1. YTiSbO6 (P-31c): r2SCAN (remark: without LO-TO splitting) highest Γ-point phonon frequency 724 1/cm
2. Hf2MoO6 (P-1): r²SCAN+U (remark: without LO-TO splitting) highest Γ-point phonon frequency 783 1/cm
3. CaMg14FeO16 (Pmmm): r²SCAN+U (remark: without LO-TO splitting) highest Γ-point phonon frequency 662 1/cm
4. Sc2SeO6 (P321): r2SCAN (remark: without LO-TO splitting) highest Γ-point phonon frequency 792 1/cm
5. SrZn(SeO3)2 (P21/c): r2SCAN (remark: without LO-TO splitting) highest Γ-point phonon frequency 868 1/cm
6. Hf5Si3 (P63/mcm): r2SCAN (remark: without LO-TO splitting) highest Γ-point phonon frequency 376 1/cm
7. Li14P2O3N6 (P-3): r2SCAN (remark: without LO-TO splitting) highest Γ-point phonon frequency 965 1/cm
8. beta-NaFeO2-type LiInSe2: r²SCAN+rVV10 (remark: without LO-TO splitting) highest Γ-point phonon frequency 358 1/cm
9. Ca3P2 (Ia-3): r²SCAN+rVV10 (remark: without LO-TO splitting) highest Γ-point phonon frequency 303 1/cm
10. Ba2ZnSc(BO3)3 (P-1): r2SCAN (remark: without LO-TO splitting) highest Γ-point phonon frequency 1343 1/cm
11. Tb3Si2O6Cl5 (C2/m): r2SCAN (remark: has imaginary modes; without LO-TO splitting) highest Γ-point phonon frequency 1132 1/cm
12. Cu3CdTi4O12 (Im-3): r2SCAN (remark: without LO-TO splitting) highest Γ-point phonon frequency 729 1/cm
13. Lu2ZnO4 (C2/m): r2SCAN (remark: without LO-TO splitting) highest Γ-point phonon frequency 710 1/cm
14. BaIrF6 (R-3): r2SCAN (remark: without LO-TO splitting) highest Γ-point phonon frequency 612 1/cm
15. Cu2HgGeTe2S2 (Fmm2): r2SCAN (remark: without LO-TO splitting) highest Γ-point phonon frequency 315 1/cm
16. KNiPS4 (P42/mnm): r²SCAN+rVV10 (remark: without LO-TO splitting) highest Γ-point phonon frequency 619 1/cm